DFT results

Calculations on diantimony triselenide (space group P21/c, no. 14) with r2SCAN+rVV10 yield a ρ of 5.57 g/cm³, an energy relative to competing phases of 25 meV per atom and a cohesive energy per atom of 3.00 eV per atom. As measured, Sb2Se3 (Pnma) has a cohesive energy of 2.82 eV per atom (heats of formation). As measured, Sb2Se3 (orthorhombic, Pnma) has a density of 5.8 g/cm³.

With vdW-DF3-opt2, we obtain for GaBiO3 (space group R-3, no. 148) a ΔEf of -1.60 eV per atom.